[HSE06+D3] trigonal Cu2GeSiHI3 (P3m1): net magnetization = 0.00 μB/atom
[vdW-DF-cx] monoclinic CsGaTe2 (C2/c): formation energy per atom = -0.73 eV/atom
[r2SCAN meta-GGA] hexagonal SrZn4Ge (P-6m2): shear modulus G = 28 GPa, modulus of elasticity = 72 GPa
[r2SCAN meta-GGA] LiBe2AlS4 (I-4): formation energy per atom = -1.31 eV/atom
[r2SCAN meta-GGA] trigonal Al2SiB2 (P3m1): net magnetization = 0.00 μB/atom
[r2SCAN meta-GGA] RhCuAl2 (Fm-3m): net magnetization = 0.00 μB/atom
[r2SCAN meta-GGA] trigonal PbRu2O6 (P-31m): net magnetization = 0.00 μB/atom
[r²SCAN+rVV10] orthorhombic SiS2 (Ibam), (100) surface: specific surface energy = 0.13 J m⁻²